Calculated properties

| Compound | Space group | System | Theory | Remark | Result |
|---|---|---|---|---|---|
| indium gallium oxide (amorphous, 1 In per 2 Ga) | - | O atom (bonded to 2 In and 1 Ga at 1.84 to 2.27 Å), defect-free, quenched sample 7 | HSE06 on r²SCAN geometries | such values missed their lab check; a learned potential made the glass | quadrupole coupling C_Q of ¹⁷O 5.21 MHz |
| beta-silicon nitride | - | Si-site Rh, charge +1, no free-carrier scattering, 1e20 defects/cm³, averaged over directions | PBEsol (partly with r²SCAN force constants) + T-matrix and Boltzmann transport | the same calculation in r2SCAN missed its lab check on dopants that give free carriers; the defect's scattering is probably a little low; may not be converged in the phonon mesh; this method makes the pure crystal's conductivity far too high | lattice thermal conductivity at 300 K (free paths limited by boundaries to 20 nm) 15.2 W/(m K); lattice thermal conductivity at 300 K (free paths limited by boundaries to 100 nm) 25.1 W/(m K); lattice thermal conductivity at 300 K (free paths limited by boundaries to 1000 nm) 35.7 W/(m K) |
| molybdenum (Mo) | Im-3m | ordered alloy with magnesium at a site fraction x = 1/16 on the molybdenum sublattice, neutral Mo15Mg cell of symmetry Pm-3m, in tension along [100], other stresses relaxed | DFT-PBEsol | - | true tensile stress (at 15% tensile strain) 25.0 GPa |
| amorphous SiO2 surface with 4.1 OH groups per nm² | - | band of the antisymmetric deformation of CH3 bonded to C (mixed with the scissor of CH2 bonded to C and N; 3 modes per cell) at the reacting site after the step O-H* + (O)2Hf(NEtMe)2* → (O)3Hf(NEtMe)* + HNEtMe (earlier: Hf(NEtMe)4 binds at O-H and loses NEtMe as HNEtMe, then the grafted group loses NEtMe as HNEtMe to another O-H), 1.5 nm² cell | rev-vdW-DF2 | such values missed their lab check in r2SCAN+rVV10; one small patch, and a learned potential made the glass; the product may have lower forms | harmonic wavenumber (intensity-weighted mean) 1439 cm-1 |